The W_Hf-Zr_Hf complex in monoclinic hafnia (P2_1/c) (charge 0, spin 1, about C1 symmetry, nucleus: Hf with 7 O at 2.04 to 2.25 Å, 3.42 Å from the atom with the most spin) was studied in PBEsol on HSE06 geometries (remark: hardly checked against measurements for such a metal; the isotropic part lacks core polarization), where its isotropic ¹⁷⁷Hf hyperfine coupling a equals 9.87 MHz and its axial ¹⁷⁷Hf hyperfine coupling b (A∥ = a + 2b) equals 0.31 MHz.